DFT results

When magnesium zirconate (R-3) is calculated with derived from a search for surface states (r²SCAN) (remark: may differ on a face or cut of like energy), the surface band gap as a percentage of the bulk gap at the semi-local level is 100 %.